Formula, Case, Functional, Ni-B bond length (2 nearest B atoms) [Å], Stretching force constant between nickel and each of its 2 nearest boron atoms [eV/Å²], Interatomic distance r(Ni–B) to the 3rd closest B atom [Å], Ni–B stretching force constant for the 3rd nearest B atom [eV/Å²], Distance between Ni and its 4th closest N neighbour [Å], Spring constant along the line from nickel to the 4th closest nitrogen atom [eV/Å²]
cubic boron nitride, "Ni interstitial (Ni_i), charge-neutral", HSE, 1.79, 14.9, 1.91, 8.0, 1.96, 11.1